DFT results

[r²SCAN+U] orthorhombic YMnO3: density = 5.60 g/cm^3 [lab value: YMnO3 (hexagonal, P63cm): density = 5.14 g/cm³ (single crystal)]
[r²SCAN+rVV10, harmonic] CsPaSe3 [Pm-3m, No. 221], element: Cs: r2SCAN rms vibrational amplitude of Cs per Cartesian direction at 0 K = 0.0492 Å, r2SCAN rms vibrational amplitude of Cs per Cartesian direction at 298 K = 0.143 Å